Computed values

We ran HISS on a vacancy–B defect pair (V_Si–B_Ge) in zinc-blende Si₀.₅Ge₀.₅ (an ordered alloy, net spin 2 μB at charge -1 and 1 μB at charge -2) (remark: the spin is unsure; the pair isn't bound at some charges; such barriers missed their lab check, and real ones can be far lower) and found that its Eb (Marcus), electron capture, q = -1 is 0.00 eV and its Marcus hole-capture barrier, q = -2 is 1.35 eV.